First-principles data

| formula | space group | theory | result | observed |
|---|---|---|---|---|
| pyrite-type RuS2 | - | r2SCAN shifted to the HSE06 gap | direct absorption at 589 nm 0.00 per μm; efficiency of an ideal solar cell 0.5 μm thick by direct absorption 6.2 % | - |
| BeS | P63mc | HSE06 | computed least direct gap 5.27 eV; computed band gap with spin-orbit coupling 4.12 eV | BeS (F-43m): band gap = 5.5 eV |
| ZrSnS4 | C2/m | r2SCAN+rVV10 | computed band gap 0.33 eV | - |
| CaLaMgAg | F-43m | r2SCAN | formation energy -0.16 eV/atom | - |
| CuTeSeCl | P21/c | r2SCAN+rVV10 | electrons per atom (filled shells, Cu 3d) 9.8; band centre from the valence band top (filled shells, Cu 3d) -1.46 eV; electrons per atom (filled shells, Te 5s) 1.9; band centre from the valence band top (filled shells, Te 5s) -11.35 eV; electrons per atom (filled shells, Te 5p) 3.8; band centre from the valence band top (filled shells, Te 5p) -3.39 eV | - |
| Ti3Sb | Pm-3n | r2SCAN | shear modulus 64.2 GPa; Young's modulus 164 GPa; Poisson ratio 0.27; density 6.17 g/cm³; hydrostatic bulk modulus 120 GPa; universal anisotropy index 0.34 | - |
| HfCr4Al | F-43m | r2SCAN | mean Bader basin volume (Hf) 15.7 Å³; mean Bader basin volume (Cr) 15.2 Å³; mean Bader basin volume (Al) 15.2 Å³ | - |
| V2Co2Zn | P4/mbm | r2SCAN | colour CIELAB (L*) 82; colour CIELAB (a*) 1; colour CIELAB (b*) 0.00; colour CIELAB (C*) 1 | - |